Computed values

With r²SCAN, we obtain for the nickel molybdenum nitride NiMoN₂ (P6₃/mmc, #194) a bulk modulus of 285 GPa.

With r²SCAN, we obtain for the cobalt aluminum silicide Co₂Al₃Si (P4/nmm, #129) a bulk modulus of 141 GPa.